Calculated properties

B2 ScCd [No. 221] | PBEsol | bulk modulus 76 GPa
AlB2N3 [I-4m2], -0.8% biaxial strain in the (001) plane | PBEsol | bulk modulus 315 GPa
cubic LiH [No. 225] | PBEsol | bulk modulus 38 GPa [observed: bulk modulus 33.1 GPa (0 K, adiabatic, 7Li isotope)]
cubic BaMg<sub>3</sub>S<sub>4</sub> [No. 221] | PBEsol | bulk modulus 62 GPa